DFT results

We ran DD-PBE0 on low-density a-InGaZnO4 (4.75 g/cm³) with interstitial H (simulation cell of 168 atoms, sample ID 5) (remark: a learned potential made the glass; the activation energy is too high, to judge by measurements) and found that its percolation barrier for migration, referenced to the deepest site, charge +1 is 1.60 eV.
We ran HSE06 (relaxed in HSE06) on H_i defect in amorphous In-Ga-Zn oxide, cation ratio In:Ga:Zn = 1:4:1 (simulation cell of 174 atoms, sample ID 5) (remark: a learned potential made the glass; the activation energy is too high, to judge by measurements) and found that its percolation barrier for migration, referenced to the deepest site, charge +1 is 1.56 eV.
We ran HSE06 (relaxed in HSE06) on a-In-Ga-O (In:Ga = 1:1) containing an H_i defect (simulation cell of 180 atoms, sample ID 2) (remark: a learned potential made the glass; the activation energy is too high, to judge by measurements; the highest saddle's energy is only estimated) and found that its percolation barrier for migration, referenced to the deepest site, charge +1 is 1.37 eV.
We ran DD-PBE0 on H_i defect in amorphous In-Ga-Zn oxide, cation ratio In:Ga:Zn = 1:2:1 (simulation cell of 171 atoms, sample ID 4) (remark: a learned potential made the glass; the activation energy is too high, to judge by measurements) and found that its percolation barrier for migration, referenced to the deepest site, charge +1 is 1.47 eV.
We ran DD-PBE0 on oxygen vacancy in amorphous mixed In–Zn oxide, metal ratio In:Zn = 5:1 (simulation cell of 174 atoms, sample ID 6) (remark: a learned potential made the glass; not checked against measurements) and found that its percolation barrier for migration, referenced to the deepest site, charge +2 is 1.28 eV.
When oxygen vacancy in amorphous mixed In–Ga oxide, metal ratio In:Ga = 2:1 (simulation cell of 180 atoms, sample ID 6) is calculated with DFT-r2SCAN (remark: a learned potential made the glass; not checked against measurements; corrected for the glass's own relaxation), the percolation barrier for migration, referenced to the deepest site, charge +2 is 1.70 eV.
We ran HSE06 (relaxed in HSE06) on oxygen vacancy in amorphous mixed In–Zn oxide, metal ratio In:Zn = 1:2 (sample average) (remark: a learned potential made the glass; not checked against measurements) and found that its percolation barrier for migration, referenced to the deepest site, charge +2 is 1.23 eV.
We ran HISS on oxygen vacancy in amorphous mixed In–Ga oxide, metal ratio In:Ga = 1:2 (simulation cell of 180 atoms, sample ID 1) (remark: a learned potential made the glass; not checked against measurements; a lower path may be missing) and found that its percolation barrier for migration, referenced to the deepest site, charge +2 is 1.65 eV.
We ran HSE06 (relaxed in HSE06) on V_O in a-In-Ga-Zn-O (In:Ga:Zn = 2:1:3) (sample average) (remark: a learned potential made the glass; not checked against measurements) and found that its percolation barrier for migration, referenced to the deepest site, charge +2 is 1.42 eV.
We ran HISS on V_O in a-In-Ga-Zn-O (In:Ga:Zn = 2:1:1) (simulation cell of 171 atoms, sample ID 1) (remark: a learned potential made the glass; not checked against measurements; corrected for the glass's own relaxation) and found that its percolation barrier for migration, referenced to the deepest site, charge +2 is 1.75 eV.
We ran HSE06 (relaxed in HSE06) on V_O in a-In-Ga-Zn-O (In:Ga:Zn = 4:1:1) (simulation cell of 174 atoms, sample ID 4) (remark: a learned potential made the glass; not checked against measurements; corrected for the glass's own relaxation) and found that its percolation barrier for migration, referenced to the deepest site, charge +2 is 1.60 eV.
We ran DD-PBE0 on oxygen vacancy in amorphous mixed Ga–Zn oxide, metal ratio Ga:Zn = 1:5 (sample average) (remark: a learned potential made the glass; not checked against measurements) and found that its percolation barrier for migration, referenced to the deepest site, charge +2 is 1.54 eV.